DFT results

TPSS predicts that HgNi in Pm-3m (-2.25% biaxial strain in the (001) plane, other dimensions held) has a D(E) averaged from about 0.2 eV below to about 0.2 eV above EF of 0.566 states/eV per atom and an average Fermi velocity of 5.854 10⁵ m/s.